rhombohedral AlB₆As₇ in #146 was studied in HSE06+BSE, where its refractive index n at 589 nm with electron-hole interaction equals 3.442. A-type Y2O3 in P-3m1 (-1.2% uniaxial strain along [1-100]) was studied in HSE06+BSE, where its refractive index n at 589 nm with electron-hole interaction equals 2.163. As measured, unstrained Y2O3 (bixbyite, Ia-3) has a refractive index of 1.8892 (at 1000 nm). Pb3ZnTaNbO9 in P3m1 was studied in G0W0+BSE, where its refractive index n at 589 nm with electron-hole interaction equals 2.578. Within HSE06+BSE, rhombohedral MgGa₂HfO₆ in #146 (ε_[0001] = +1.5%, uniaxial) is found to have a refractive index n at 589 nm with electron-hole interaction of 2.066. Within HSE06+BSE, tetragonal LaLuAl₂O₆ in #123 is found to have a refractive index n at 589 nm with electron-hole interaction of 2.165. Within G0W0+BSE, trigonal GaBN₂ in #156 is found to have a refractive index n at 589 nm with electron-hole interaction of 2.344. pyrite platinum pernitride (ε_[001] = +1%, uniaxial) was studied in HSE06+BSE, where its refractive index n at 589 nm with electron-hole interaction equals 4.733. orthorhombic RbH₂I in #59 was studied in HSE06+BSE, where its refractive index n at 589 nm with electron-hole interaction equals 1.857. Within HSE06+BSE, CaZnOS in P63mc is found to have a refractive index n at 589 nm with electron-hole interaction of 2.328. Within G0W0+BSE, tetragonal Sr₂ZrTiO₆ in #123 is found to have a refractive index n at 589 nm with electron-hole interaction of 2.256. rhombohedral BaMgSn₂O₆ in #146 was studied in HSE06+BSE, where its refractive index n at 589 nm with electron-hole interaction equals 2.040. trigonal Pb₃SrTa₂O₉ in #164 (with the lattice vectors of Ba₃SrTa₂O₉) was studied in HSE06+BSE, where its refractive index n at 589 nm with electron-hole interaction equals 2.421.